Calculated properties

DFT-r2SCAN gives tetragonal TaPO₅ (P4/nmm, No. 129) (under an applied pressure of 20 GPa) a lowest optical phonon at the zone centre (negative if imaginary) of -167.7 cm⁻¹, a mean electronic relative permittivity of 3.850, a long-wavelength refractive index (mean over directions) of 1.962 and a birefringence (extraordinary less ordinary index) of 0.100.